First-principles data

| formula | symmetry | case | theory | remark | result |
|---|---|---|---|---|---|
| the gas-phase reaction ZrCl4(C2H4) → ZrCl4 + C2H4 | - | - | PBE0-D3(BJ) | - | interatomic distance from zirconium to the carbon atom of the leaving ligand in the reactant 3.103 angstrom; total Wiberg-Mayer bond index to the leaving ligand 0.16; q_Bader(leaving ligand) in the reactant 0.04 e; bond snapping energy (electronic, unrelaxed fragments) 47 kJ mol⁻¹ |
| amorphous In-Zn oxide (In:Zn = 1:3) | - | Zn atom (bonded to 4 O at 1.97 to 2.04 Å), defect-free, quenched sample 1 | r2SCAN with semicore states | such values missed their lab check; a learned potential made the glass; the sign means little, as η is near 1 | C_Q (e²qQ/h) of ⁶⁷Zn 14.4 MHz |
| OH/H-terminated Si(100)-(2×1) (one of each per dimer, all OH on the same side of the dimer row) | - | band of the antisymmetric C-H stretch of CH3 bonded to N (the lower in wavenumber of 2 such; 4 modes per cell) at the reacting site after the step O-H* + Hf(NEtMe)4 → O-Hf(NEtMe)3* + HNEtMe, lateral cell size 1.2 nm² | r2SCAN+rVV10 | not checked against measurements; this method's intensities are noisy on Si and Ge, and weak ones by twofold or more; the product may have lower forms | absolute IR intensity A per cell (E-field perpendicular to the surface) 26 km/mol |
| the reaction IrH(PF3)4(g) + SiH3CH3(g) → IrSi(s) + 4 PF3(g) + 3/2 H2(g) + CH4(g) | - | - | RPBE//rev-vdW-DF2 | this method missed its lab check, putting depositions too far uphill | electronic energy change of the reaction, ΔE 0.07 eV; free energy change of the reaction at 200 °C, 1 bar of each gas -3.25 eV; free energy change of the reaction at 300 °C, 1 bar of each gas -3.89 eV; free energy change of the reaction at 400 °C, 1 bar of each gas -4.51 eV |
| rearranged RuOBr4⁺ → RuOBr3 + Br⁺ (gas phase) | - | - | ωB97M-V//ωB97X-D3(BJ) | not checked against measurements | dissociation energy at 0 K 3.36 eV |
| CoSi2 | Fm-3m | freestanding 1.84 nm (111) film, atomic layers: 18, termination: Si on Co (both surfaces), as-cut outer layer spacing: 0.77 Å, adsorbate: F (ordered, top surface, 8.2 atoms/nm²), temperature: 300 K, current direction: [10-1], projection: atomic spheres | r²SCAN | partly reconstructed from the ideal cut | fraction of the ballistic conductance carried by layer 18 from the top (Si) 3.4 % |
| non-crystalline HfO2 with 6.7 surface OH groups per square nanometer | - | reaction Hf(NMe2)4 → HfC8H24N4(H)* (in which the surface's O-H bond parts, with what it took from the surface in brackets; Hf(NMe2)4 = tetrakis(dimethylamido)hafnium) at a full inhibitor layer of 2,2,6,6-tetramethyl-3,5-heptanedione (enol) (bound by Hthd + OH* → C11H19O2* + H2O; 1.7 per nm²), 1.19 nm² surface unit cell, gas-phase pressure of 10 Pa | transition-state theory on ωB97M-V//r2SCAN+rVV10 | not checked against measurements; one patch of a glass that a learned potential made; with estimated vibrations | Arrhenius parameter Ea for the rate constant from the adsorbed state at 250 °C 1.52 eV; log10[k(250 °C)/s⁻¹] for the adsorbed precursor state reacting -4.7; log10 kr (reverse reaction, kr in s⁻¹) at 250 °C 2.1; log10 of the forward rate per site in s⁻¹ at 250 °C, ignoring the reverse reaction -13.5 |
| elementary step CH3C(C)(CH2)NH2* + * → CH3C(CH2)NH2* + C* on Co(0001) | - | - | RPBE//rev-vdW-DF2 | not checked against measurements | energy of reaction with all species adsorbed separately 0.18 eV |
| ordered In0.125Al0.875N | Cm | Au atom occupying an Al lattice site, ordered compound, not a random alloy, Wyckoff site 4b, 4 × N at d_avg = 1.90 Å | HSE | - | emission bandwidth at 300 K for hole capture by a center of charge -2 0.48 eV |
| beta-Ga2O3 | - | Tc atom occupying a Ga lattice site, Ga site type: 6 × O at mean 2.00 Å, spin polarization 3 μB at q = +1 and 2 μB at q = 0 | HSE | - | E(0/1+) - E_VBM 3.55 eV; E_CBM - E(0/1+) 0.66 eV |
| SiClI* on Si-terminated NbSi2(10-12) | - | - | rev-vdW-DF2 | some starts fell apart, so it may be short-lived | d_min(Si_ads-Si_surf) 2.41 angstrom; minimum adsorbate–surface Si–Nb distance 2.51 angstrom; minimum adsorbate–surface I–Nb distance 3.02 angstrom; d(Cl–Si) in the adsorbate 2.08 angstrom; d(Si–I) in the adsorbate 2.65 angstrom |
| bare Ru(0001) facet | - | reaction Ru(dmbd)(CO)3 → C9H9O3Ru* + H* (dissociative adsorption; dmbd = 2,3-dimethylbutadiene), 1.01 nm² slab cell | r2SCAN+rVV10 | - | ZPE correction to the activation barrier, relative to the adsorbed state -0.20 eV; zero-point vibrational energy (ZPVE) correction to the TS energy, relative to the separated reactants -0.19 eV; zero-point vibrational energy (ZPVE) correction to the adsorption energy of the reactant before it reacts 0.00 eV |
| InGaZnO4 | P2/m | Cr atom occupying a Ga lattice site, Ga and Zn ordered in rows, charge 0, spin 3/2, about Cs symmetry, nucleus: In with 6 O at 2.16 to 2.25 Å, 3.67 Å from the atom with the most spin | r2SCAN on HSE06 geometries | the isotropic part lacks core polarization | ¹¹⁵In isotropic hyperfine constant 16.4 MHz; anisotropic ¹¹⁵In hyperfine interaction constant b (A∥ = a + 2b) 0.83 MHz |
| gas-phase electron-impact dissociative ionization SeO2F + e⁻ → F⁺ + SeO2 + 2e⁻ | - | - | PBE0-D3(BJ)//ωB97X-D3(BJ) | not checked against measurements | minimum energy thermochemically required for the reaction at 0 K 19.36 eV |
| amorphous Si3N4 with surface densities of 4.3 NH2 and 4.3 NH per nm² | - | reaction N-H* + Mo(NtBu)2(NMe2)2 → N-Mo(NtBu)2(NMe2)* + HNMe2 (Mo(NtBu)2(NMe2)2 = bis(tert-butylimido)bis(dimethylamido)molybdenum) at a full inhibitor layer of acetic acid (bound by AcOH + NH2* → C2H3O2* + NH3; 4.3 per nm²), lateral cell area: 1.16 nm² | optB88-vdW//r2SCAN+rVV10 | not checked against measurements; its edge-sharing tetrahedra may be unusually reactive; one patch of a glass that a learned potential made; the slab has a lower form | energy of the adsorbed products relative to the separated reactants 0.74 eV; reaction energy from the separated reactants to the separated products 0.10 eV |
| interstitial O in amorphous In-Ga-Zn oxide (In:Ga:Zn = 5:1:6) | - | at a site where it rests at charge 0 as a peroxide ion, with O bonded to Ga at 1.88 Å, Zn at 1.98 Å, and O bonded to Zn at 1.98 Å, Zn at 2.01 Å, Fermi level at the conduction band minimum, against ½O2 | HISS | a learned potential made the glass; not checked against measurements, and a related check on crystals missed; a single hole may be bound too weakly; one site in one model; includes a lasting rearrangement of the glass | formation energy in charge state -1 0.03 eV |
| thermal ALD of Mo3Si on Si-terminated Mo3Si(110) from Mo((CH3)3CN)2(N(CH3)2)2, then SiH3CH3 | - | doses: 10 Pa for 2 s then 100 Pa for 10 s, with 5 s purges | a mean-field microkinetic model on rev-vdW-DF2 (worse than guessing on published processes) | this model missed its lab check; growth from the precursor alone may be false; the model has no sink for the precursor's carbon, so any that stays limits growth; saturation is unsure, as dense layers rebuild the surface; no growth of Mo3Si, with solid C favoured; that may be false, as this functional puts deposition too far uphill | net Mo GPC at 100 °C 0.00 atoms/nm²; net Si GPC at 100 °C 0.00 atoms/nm² |
| an O vacancy in amorphous In-Ga-Zn oxide (In:Ga:Zn = 3:1:2) | - | 168-atom sample no. 7, Fermi level at the conduction band minimum, against ½O2 | HSE06 (relaxed in HSE06) | a learned potential made the glass; not checked against measurements | ΔEf(min) + ΔEm(long-range) for charge state +2 3.14 eV |
| GaN | P63mc | Be on Ga's site at the I2 stacking fault on (0001), charge -1 | r²SCAN | - | net atomic charge of Be from Bader analysis, site nearest the fault plane 1.73 e; dNN(Be), site closest to fault plane 1.826 angstrom; Bader charge on Be in the bulk-like region far from the fault 1.74 e; nearest-neighbor distance of Be far from the fault 1.829 angstrom |
| wurtzite AlN with Si on 6.25% of the cation sites and compensating vacancies on 2.08% of the cation sites | - | (0001) film at -2% biaxial strain, one quasi-random Al44Si3N48 cell, single domain | DFT-LDA | not checked against measurements | elastic constant C11 421 GPa; elastic constant C12 168 GPa; elastic constant C13 112 GPa; elastic constant C33 417 GPa; elastic constant C44 103 GPa |
| reaction cyclo[CH2CH2CH2CHCHCH]* → chd* + H* on Si-terminated C54-TiSi2(111) | - | chd: 1,3-cyclohexadiene | harmonic transition-state theory on r2SCAN+rVV10//rev-vdW-DF2 | the same calculation in rev-vdW-DF2 missed its lab check on barriers | log10(kf/s⁻¹) at 200 °C 3.8; log10(kf/s⁻¹) at 300 °C 5.5; log10(kf/s⁻¹) at 400 °C 6.7; log10 of the reverse rate constant in s⁻¹ at 300 °C, per site at unit coverages 9.1 |
| amorphous MoO3 with 4.1 OH per nm² (a model of molybdenum's native oxide) versus amorphous HfO2 with 6.7 OH per nm² | - | initial uptake of MoO2Cl2 after the inhibitor 3-hexyne (100 Pa; a full layer wherever it stays), precursor at 10 Pa | transition-state theory on r2SCAN+rVV10 (no better than guessing on published processes) | this method missed its lab check on sticking probabilities; first steps on ideal surfaces, not a film's selectivity; one patch of a glass that a learned potential made; the limits are for a further step that takes 1 s or no time; this approach missed its lab check on selectivity; uptake on oxidised Mo is rough | lower bound on log10 of the oxidized Mo:HfO2 uptake-rate ratio at 550 °C -5.1; upper bound on log10(rox-Mo/r_HfO2) at 550 °C -2.1 |
| amorphous In-Ga-Zn oxide (In:Ga:Zn = 5:1:3) | - | O atom (bonded to 2 In and 2 Zn; 3.92 Å from the defect) at interstitial H (charge +1; as a hydroxyl; nearest metals In at 2.5 Å, In at 2.6 Å, In at 2.7 Å, In at 2.7 Å and In at 3.0 Å) | LAK on r2SCAN geometries | such values missed their lab check; a learned potential made the glass | ¹⁷O quadrupole coupling constant (C_Q) -1.31 MHz |
| free-standing (010) slab of polar orthorhombic (Pca21) ZrO2 with 8 cation layers | - | polar axis along c, clean surfaces | one-shot HSE06 on r2SCAN+rVV10 orbitals and geometries | not checked against measurements; the k-mesh can miss a band edge | electron affinity from the bulk CBM, averaged over both surfaces 2.74 eV |